Formula  Case  Method  Remark  Result
Ge(111) surface with H termination  reaction Si3H8(g) + H* → SiH3* + Si2H6(g) (exchange with a surface group; the two bonds swap partners) at a surface Ge atom, 1.25 nm² simulation cell  transition-state theory on ωB97M-V//r2SCAN+rVV10 with a CCSD(T) cluster correction  not checked against measurements  log10 r (r in s⁻¹ per free site), from the gas phase at 1 Torr and 300 °C -16.6; log10 r (r in s⁻¹ per free site), from the gas phase at 1 Torr and 400 °C -13.9; log10 r (r in s⁻¹ per free site), from the gas phase at 1 Torr and 500 °C -11.8; log10(k/s⁻¹) from the adsorbed state at 300 °C -8.3; log10(k/s⁻¹) from the adsorbed state at 400 °C -5.2; log10(k/s⁻¹) from the adsorbed state at 500 °C -2.9
the aqueous cleavage of the B-F bond of [B(OH)F2-F]⁻ by OH⁻  3 further explicit waters, etchant at 1 mol/L, dissociative path  r2SCAN-D4/SMD//B3LYP-D4  this method missed its lab check; the change with temperature is unreliable; continuum solvation is poor at so high a charge  log10 of the Eyring rate constant per bond (s⁻¹) at 80 °C and 1 M etchant 0.0